Computed values

crystal & symmetry & system & theory & result \\
\hline
SrMnGa2O6 & C2/m & - & r²SCAN+U & mean atomic volume 12.9 Å3/atom \\
SrRu2Te5 & C2/c & - & r²SCAN & calculated minimum vertical gap between the valence and conduction bands 0.98 eV \\
Mg5B4 & R-3m & - & r²SCAN & mean atomic volume 13.7 Å3/atom \\
K2TlBi2F10 & P21/c & - & HSE & calculated minimum vertical gap between the valence and conduction bands 2.63 eV \\
KCN & P1 & - & r²SCAN & modulus of rigidity (G) 9 GPa; tensile modulus 25 GPa \\
VCo3Be2 & Pmma & - & r²SCAN & formation enthalpy -0.21 eV atom⁻¹ \\
LiGa2VN4 & Pmn2_1 & - & r²SCAN & mean atomic volume 11.2 Å3/atom \\
WRe4OsC3 & Cmc2_1 & - & HSE & calculated electronic band gap 0.00 eV \\
InGe2 & P-3 & - & r²SCAN & formation enthalpy 0.03 eV atom⁻¹ \\
Cs8CrAs14O4 & C2 & - & r²SCAN+rVV10 & calculated electronic band gap 0.54 eV \\
Fe5Co3Ni2 & P2/m & (112) face & r²SCAN & surface energy σ 2.36 J/m^2 \\
alpha-Fe2O3 & R-3c & start: r²SCAN & spin-polarised G0W0@r²SCAN (with PBEsol+U's spin-orbit coupling added) & spin–orbit-corrected G₀W₀(r²SCAN) bandgap 2.34 eV; exchange splitting of the conduction band edge from G0W0 on top of r2SCAN including spin-orbit coupling 0.00 eV; position of the lowest empty d state relative to the CBM from r²SCAN-based G₀W₀ with spin-orbit coupling 0.00 eV \\